Calculated properties

r2SCAN predicts that MgCuAs (space group P4/nmm) has a density of 5.50 g/cm³, an energy above competing phases of 22 meV/atom and a cohesive energy of 3.25 eV/atom.